Calculated properties

Crystal  Space group  Case  Method  Remark  Result
delafossite LaCuO2  R-3m  Mo substituting for La, 1 in 13  DFT-PBEsol  doubtful: differences from other cells or methods may come from unequal k-meshes, smearings or other settings  largest local spin magnetic moment μ_spin 1.615 μ_B
SnFeMn2  F-43m  -  HISS  -  density of states N(E) averaged over approximately EF ± 0.2 eV 0.489 states/eV per atom; spin polarisation near the Fermi level -61.84 %; largest local spin magnetic moment μ_spin 4.258 μ_B
ZnTe  F-43m  Pt substituting for Zn, 1 in 16  DFT (r2SCAN)  -  a-axis lattice constant 6.100 Å; ⟨dNN⟩ (dopant site, 4-fold coordination) 2.607 Å; atomic volume change ΔΩ/Ω0 -0.682 %
MoV6  R-3  -  MACE-MPA-0 (machine-learned potential)  -  softest optical mode frequency at q = 0 (negative if unstable) 157.6 cm^-1
MoAl  P4/nmm  (100) surface, 6.4 Å film  DFT (r2SCAN)  -  surface energy γ 2.72 J m⁻²
Np  P4/nmm  (1 0 0)-oriented surface, 11.4 Å thick film  DFT (r2SCAN)  -  WF 3.55 eV
MoTi4  I4/m  (1 0 1)-oriented surface, 8.7 Å thick film  DFT (r2SCAN)  -  mean nearest-neighbor separation 2.577 Å; film thickness (nucleus to nucleus) 7.679 Å; minimum atomic pair distance r_min 2.407 Å
Ti4RuNi3  P4/mmm  Mo substituting for Ru, 1 in 4  DFT (r2SCAN)  -  substitutional energy 0.98 eV
SnSc4N2S  P-6m2  Va_N (q = 0), vs. pure elements, 32 atoms/cell  hybrid DFT (HSE06)  doubtful: it includes the strain energy of another functional's geometry  energy of formation 4.82 eV
ordered Hf1.75Ti0.25Ir  Imma  middle dopant–dopant configuration  hybrid DFT (HSE06)  doubtful: it includes the strain energy of another functional's geometry  defect pairing energy (negative when pairing is favourable) -0.043 eV
Ni7Ta  P-6m2  N_i (q = 0), supercell size: 24 atoms  SG4  -  density of states N(E) averaged over approximately EF ± 0.4 eV 1.156 states/eV per atom
In2Pd4La  I4/mmm  (1 0 1)-oriented surface, 13.1 Å thick film  r²SCAN+SOC  -  WF 4.41 eV